Computed values

When the band of the O-H stretch of weakly hydrogen-bonded OH bonded to two Al (the lower in wavenumber of 2 such; one mode per cell) at the reacting site after the step O-H* + MoOCl4 → O-MoOCl3* + HCl on hydroxyl-terminated α-Al₂O₃(0001) (15.3 μ-OH/nm²) (1.4 nm² supercell) is calculated with rev-vdW-DF2 (remark: not checked against measurements; the product may have lower forms), the out-of-plane IR intensity per cell is 75 km/mol.
We ran LAK on r2SCAN geometries on an O atom (neighbours Ga at 1.81 Å (which has 4 O), Zn at 1.97 Å (5 O), In at 2.10 Å (4 O); 3.81 Å from the defect) at interstitial H (charge -1; as H on metal; nearest metals Ga at 1.8 Å, In at 2.0 Å, Zn at 2.3 Å, Ga at 2.9 Å and In at 3.2 Å) in a-InGaZnO₄ (remark: such values missed their lab check; a learned potential made the glass; usually not the lowest form at this charge; includes a lasting rearrangement of the glass) and found that its nuclear quadrupole coupling constant C_Q of ¹⁷O is 4.94 MHz and its EFG tensor asymmetry is 0.47.
We ran HSE06-D3(BJ)//r2SCAN+rVV10 on the reaction O-HfBr3* + H2O → O-HfBr2(OH)* + HBr (co-reactant's ligand exchange; following O-H* + HfBr4 → O-HfBr3* + HBr; the grafted Hf is bonded to two O and one OH of the surface) on hydroxylated m-HfO₂(1̄11) (2.3 terminal OH nm⁻², 2.3 bridging OH nm⁻²) (surface cell area 1.31 nm²) (remark: not checked against measurements; other bonds change too) and found that its reaction energy with both reactants and products at infinite separation is 0.38 eV, its pre-desorption reaction energy, from separated reactants to adsorbed products is -0.27 eV and its desorption energy E_des (gaseous product) is 0.65 eV.
When the B step edge (close-packed, triangular microfacet) on the (111) face of Ni1 Si2 (fluorite structure, unreconstructed, terrace ending in a whole Si-Ni-Si layer, one layer high, from the vicinal (221) surface with terraces 11.0 Å wide, third lowest-energy edge termination in PBEsol at midway chemical potentials, whose least coordinated atom is Si with 4 neighbours, with 1 more Si atom per period than the crystal and its terraces would have, mean over the Si atoms with 7 neighbours within 2.80 Å) is calculated with DFT (PBEsol), the atomic shift from the bulk-truncated position perpendicular to the vicinal plane (positive toward the vacuum) is 0.01 angstrom and the average change from bulk in the lengths of bonds to neighboring atoms is -0.8 %.
When one Cl2 molecule in amorphous sp²-bonded BN (at one cell's lowest site, centred 3.04 Å from the nearest atom of the undisturbed glass, closest contact Cl to B 3.05 Å) is calculated with r2SCAN on r2SCAN+rVV10 geometries (remark: not checked against measurements; the glass is a bond-switching model; for the intact gas, which may also react with the glass), the gas insertion energy E_ins (w.r.t. the free gas, negative for binding) is -0.03 eV.
When (100) cleavage of Al3 Nb1 in #139 (D022 structure, cut between atomic planes 1.92 Å apart, with Nb and Al outermost on both sides) is calculated with r2SCAN+rVV10 on r2SCAN geometries (remark: not checked against measurements), the relaxed W_sep (1×1 cell, total for the two surfaces) is 4.73 J m-2, the rigid decohesion energy (sum over both surfaces, no relaxation) is 4.81 J m-2 and the σ_max of the rigid traction–separation curve (estimated at the r²SCAN peak position) is 32.2 GPa.
When the reaction O-H* + WF6 → O-WF5* + HF (first ligand exchange) on a-SiO₂ slab with a surface OH concentration of 4.1 per nm² (1.45 nm² surface cell) is calculated with transition-state theory on rev-vdW-DF2//r2SCAN+rVV10 (remark: r2SCAN+rVV10 missed its lab check on barriers; one patch of a glass that a learned potential made; the products lie above the transition state), the log_10 r for barrier crossing from the gas phase (r in s⁻¹ per unoccupied site, p = 1 Torr, T = 100 °C) is -1.8, the log_10 r for barrier crossing from the gas phase (r in s⁻¹ per unoccupied site, p = 1 Torr, T = 200 °C) is -1.2, the log_10 r for barrier crossing from the gas phase (r in s⁻¹ per unoccupied site, p = 1 Torr, T = 300 °C) is -0.8, the log_10 r for barrier crossing from the gas phase (r in s⁻¹ per unoccupied site, p = 1 Torr, T = 400 °C) is -0.4, the lg(k/s⁻¹) for passage over the barrier from the adsorbed state at 100 °C is 3.3 and the lg(k/s⁻¹) for passage over the barrier from the adsorbed state at 200 °C is 5.1.
When CCHCHCHCCC adsorbed on Al/Ni-terminated NiAl(110) is calculated with optB88-vdW//rev-vdW-DF2 (remark: the same calculation in rev-vdW-DF2 missed its lab check), the formation energy ΔE_f with respect to gaseous CH₄ and H₂ is 10.19 eV.
When [LaF₂(H₂O)₆]⁺ + F⁻ ⇌ [LaF₃(H₂O)₅] + H₂O in water is calculated with r2SCAN-D4/SMD//B3LYP-D4 with no outer waters (remark: the same calculation in ωB97M-V/SMD missed its lab check; the method's mean absolute error on like measurements is 8.8 log units), the binding constant expressed as log10 K at 25 °C is 11.3.
When a metal with a share of the trapped electrons at interstitial H (charge -1; with two electrons trapped on metals) in amorphous In-Ga-Zn-O (In:Ga:Zn = 2:1:1) is calculated with HSE06 ΔSCF on r2SCAN geometries (remark: not checked against measurements; a learned potential made the glass; most sites may ionize in a larger cell; some sites aren't minima in HSE06; most sites include a lasting rearrangement of the glass; most sites are probably less stable than at charge +1), the 1-standard-deviation spread of the In 3d XPS chemical shift over the 36 sites at which that atom is indium is 0.32 eV.
We ran DFT (LDA) on Be-doped rock-salt MgO (2 Be replacing Mg in 16 formula units) (one quasi-random cell, (001) film at -2% biaxial strain, space group P1, pseudocubic axes a ≤ b, single domain at 0 K and fixed strain) (remark: not checked against measurements; r2SCAN+rVV10 misses the rise in permittivity seen in real (Be,Mg)O films) and found that its cross-plane relative permittivity ε_r from the D–E chord between ±1 MV/cm is 11.4, its induced polarization along the film normal at E = 1 MV/cm is 0.92 μC cm⁻² and its dielectric energy storage density under a field of 1 MV/cm perpendicular to the film is 0.46 J/cm³.
When HfCl4 adsorbed on a full inhibitor layer of 1,3-dimethylimidazol-2-ylidene (bound by IMe → C5H7N2* + ½ H2; 3.4 per nm²), less one molecule per cell, on bare Cu(111) (1.48 nm² cell) is calculated with transition-state theory on optB88-vdW//r2SCAN+rVV10 (remark: not checked against measurements; with estimated vibrations), the Arrhenius activation energy of molecular desorption at 250 °C is 0.80 eV, the log10[k_des,mol (s⁻¹)] at 150 °C is 7.2, the log10[k_des,mol (s⁻¹)] at 250 °C is 9.1 and the log10[k_des,mol (s⁻¹)] at 350 °C is 10.3.
We ran r2SCAN+rVV10 on HfI4 adsorbed on a full inhibitor layer of acetylacetone (enol) (bound by Hacac → C5H7O2* + ½ H2; 2.5 per nm²) on clean Ru(0001) surface (1.57 nm² surface unit cell) and found that its minimum I(molecule)–H(inhibitor) distance is 3.07 angstrom, its h(Hf) of the precursor above the uppermost heavy atom of the unperturbed layer is 0.4 angstrom and its total Bader charge of the adsorbed molecule is 0.03 e.
When the reaction Si-H* + SiH2I2 → Si-SiH2I* + HI (ligand exchange on a hydrogen-ended surface) on silicon (100)-(2×1) surface, dimer dangling bonds each saturated by one H (surface cell area 1.18 nm²) is calculated with transition-state theory on ωB97M-V//r2SCAN+rVV10 (remark: not checked against measurements), the lg(r/s⁻¹) per free surface site, gas → TS, 1 Torr, 100 °C is -15.5, the lg(r/s⁻¹) per free surface site, gas → TS, 1 Torr, 200 °C is -12.0, the lg(r/s⁻¹) per free surface site, gas → TS, 1 Torr, 300 °C is -9.7, the lg(r/s⁻¹) per free surface site, gas → TS, 1 Torr, 400 °C is -8.1, the common logarithm of the rate constant in s⁻¹ for the adsorbed reactant to cross the barrier at 100 °C is -9.2 and the common logarithm of the rate constant in s⁻¹ for the adsorbed reactant to cross the barrier at 200 °C is -4.5.
When one adsorbed Mo atom at a step along the close-packed direction of Mo(110) with an alternating Mo–Co edge is calculated with RPBE (remark: the added element's arrangement is assumed), the adsorption energy difference between the foot of the step and the terrace (step minus terrace, negative if the step is favored) is -0.431 eV.
We ran RPBE on r2SCAN geometries on the superlattice extrinsic stacking fault on (111) in Ni3Si in Pm-3m (with a shift of 1/3[-1-12] on each of two neighbouring planes) (remark: the same calculation in r2SCAN missed its lab check) and found that its planar fault energy is 398 mJ/m².
When the gas-phase reaction SiH3OH → SiHOH + H2 is calculated with PBE0-D3(BJ), the ν‡ (magnitude of the imaginary frequency) is 1221 cm-1, the shortest Si-H distance in the transition state (breaking bond) is 1.516 Å, the longest Si-H distance in the transition state (breaking bond) is 1.686 Å and the transition-state H–H distance for the bond being formed is 1.193 angstrom.
We ran HSE06 on r2SCAN geometries on an O atom (of a hydroxyl; neighbours Ga at 1.88 Å (which has 4 O), Zn at 2.03 Å (3 O), In at 2.30 Å (6 O); H at 1.033 Å; 1.03 Å from the defect) at interstitial H (charge -1; as a hydroxyl; nearest metals Ga at 2.3 Å, Zn at 2.4 Å, Zn at 2.5 Å, Ga at 2.6 Å and In at 2.8 Å) in amorphous In-Ga-Zn oxide (In:Ga:Zn = 1:1:2) (remark: such values missed their lab check; a learned potential made the glass; metals trap two of the electrons, and in HSE06 such forms are almost never as stable as charge +1; includes a lasting rearrangement of the glass) and found that its nuclear quadrupole coupling constant C_Q of ¹⁷O is -2.81 MHz and its EFG tensor asymmetry is 0.26.
We ran r2SCAN+SOC on D022 TaNi₃ in #139 (remark: not checked against measurements) and found that its a-axis Drude plasma energy squared is 20.0 eV² and its cc component of the squared intraband plasma frequency, (ħω_p,cc)² is 15.8 eV².
We ran PBEsol + non-self-consistent spin-orbit coupling on rescaled r2SCAN geometries on a freestanding (110) thin film (t = 0.68 nm) of Si2 W1 in #139 (3 ML, T = 300 K, I ∥ [11̄1̄]) (remark: not checked against measurements) and found that its ballistic conductance normalised to width is 6.79 G₀/nm, its ballistic conductance per unit area is 0.773 ×10¹⁵ S/m², its per-area ballistic conductance ratio (G/A)/(G/A)_bulk is 4.72 and its conductivity normalised by its bulk value at the same constant τ is 2.28.
We ran r2SCAN+rVV10 on the band of the O-H stretch of OH bonded to Ga (6 modes per cell) on GaAs(110), with one OH on each top Ga and one H on each top As (1.4 nm² cell) and found that its mean bond distance of the stretching bonds is 0.964 angstrom and its axial component of the bond's Cartesian interatomic force constant is 49.4 eV/Å².
When the reaction RuO4 → RuO4* (in which the surface's Si-N bond parts) on amorphous Si3N4 with 4.3 NH2 and 4.3 NH per nm² (1.16 nm² cell) is calculated with HSE06-D3(BJ)//r2SCAN+rVV10 (remark: r2SCAN+rVV10 missed its lab check on barriers; an electron probably moves on adsorption; an unconfirmed saddle; its edge-sharing tetrahedra may be unusually reactive; its electronic state is in doubt; one patch of a glass that a learned potential made; the slab has a lower form), the E_a from the adsorbed state is 1.33 eV.
We ran PW6B95-D3(BJ)//ωB97X-D3(BJ) on the reactant complex of the gas-phase reaction Hf(CH3O)(MeCp)2(CH3) + Si(OH)(NH2)3 → Hf(OSi(NH2)3)(MeCp)2(CH3) + CH3OH (singlet; second reactant: a molecular model of a silanol on nitride; surface modeled: silicon nitride) (remark: not checked against measurements) and found that its enthalpy at 298 K with respect to the infinitely separated reactants is -39.4 kJ mol⁻¹.
When Zr-site Fe in monoclinic ZrO₂ in #14 (charge 0, spin 2, about C1 symmetry, nucleus: O with 1 Fe at 2.00 Å and 3 Zr at 2.20 to 2.36 Å, 2.0 Å from the atom with the most spin) is calculated with r2SCAN on HSE06 geometries (remark: the ground state is unsure), the ¹⁷O NQCC is -4.01 MHz and the integrated spin magnetization in the atom's Voronoi volume is 0.005 electrons.
We ran r2SCAN with half a core hole on an O atom (neighbours Zn at 1.98 Å (which has 5 O), In at 2.19 Å (5 O), In at 2.24 Å (6 O), In at 2.37 Å (6 O); 2.38 Å from the defect) at an O vacancy (charge +2; the missing O was bonded to 2 In and 1 Zn; nearest metals In at 2.1 Å, Zn at 2.2 Å, In at 2.6 Å, In at 3.3 Å and In at 3.4 Å) in amorphous In-Ga-Zn-O (In:Ga:Zn = 10:1:1) (broadening width 1 eV, energies corrected to reproduce the experimental peak in ZnO) (remark: such values missed their lab check; a learned potential made the glass) and found that its O K-edge absorption onset at a cross section of 0.25 Mb is 530.86 eV, its center of gravity of the O K-edge absorption from 528 to 548 eV is 538.09 eV, its energy position of peak 1 of 2 in the O K-edge X-ray absorption near-edge structure is 533.7 eV and its energy of the 2nd of 2 maxima in the oxygen K-edge X-ray absorption spectrum is 537.2 eV.
We ran LAK on r2SCAN geometries on Ga-substituted 3C-SiC (F-43m) at a doping level of 1.8×10²¹ atoms/cm³ (3.7% of Si lattice positions) (periodic dopants in the neutral charge state, lattice vectors of the r2SCAN-relaxed undoped host, spin-orbit effects omitted) (remark: the same calculation in HSE06 missed its lab check) and found that its optical effective mass m*_opt (undoped host, rigid bands, same hole concentration) is 0.715 m₀ and its unscreened plasma energy E_p for an equal density of holes in the frozen band structure of the undoped crystal is 1.86 eV.
We ran PBE0-D3(BJ) on gaseous Ti(OMe)4(thf) (thf: tetrahydrofuran) and found that its shortest Ti–O bond distance between the central atom and a ligand is 1.798 angstrom, its longest Ti-O bond length, centre to ligand is 2.356 angstrom, its IAO partial charge of the central Ti atom is 1.52 e and its net atomic charge of the central titanium atom by Bader partitioning is 2.34 e.
We ran RPBE on rescaled r2SCAN geometries on one C atom captured by the Au monovacancy in Al2 Au1 in #225 (remark: not checked against measurements) and found that its log₁₀(N_vac/N_host) for a trapped C fraction of 0.5 at T = 100 °C is -30.9, its log₁₀(N_vac/N_host) for a trapped C fraction of 0.5 at T = 400 °C is -17.9 and its log₁₀(N_vac/N_host) for a trapped C fraction of 0.5 at T = 800 °C is -11.9.
We ran ωB97X-D3(BJ) on gaseous SiFClBr2⁺ (doublet, cation of: dibromochlorofluorosilane) and found that its stockholder (Hirshfeld) charge on Si is 0.49 e, its stockholder (Hirshfeld) charge on F is -0.12 e, its stockholder (Hirshfeld) charge on Cl is 0.07 e, its Hirshfeld charge on each Br atom is 0.28 e, its Hirshfeld spin population on the Si atom is 0.01 and its Hirshfeld spin population on the F atom is 0.00.
We ran r2SCAN with HSE06 band edges on Al-site Ta in Al3 N4 Y1 in #8 (ordered compound, not a random alloy, Wyckoff site 2a, 4 × N at d_avg = 1.95 Å) and found that its zero-phonon energy for hole capture at a centre of charge +1 is 2.92 eV, its Franck–Condon relaxation energy on hole trapping by the +1 charge state is 0.91 eV, its mean phonon energy ħω for hole capture at q = +1 is 70 meV, its lower bound on the HR factor for hole capture at charge +1 is 13.0, its classical barrier height E_b for nonradiative h⁺ capture at q = +1 is 1.11 eV and its emission FWHM at 300 K for hole capture in charge state +1 is 0.63 eV.
When one Sn atom on free-standing monolayer 1H-WSe2 with two neighbouring Se vacancies in the upper face is calculated with rev-vdW-DF2 on r2SCAN+rVV10 geometries (remark: not checked against measurements), the through-sheet diffusion barrier from above, starting at the landing site is 5.00 eV and the E_a for penetration of the sheet from below, from the landing site is 2.87 eV.
When interstitial Si in rutile MgF₂ is calculated with DD-RSH-CAM (remark: a lower state may be missing; a charge may not be stable; this method missed its lab check on levels), the emission FWHM at 300 K for hole capture in charge state +1 is 1.11 eV.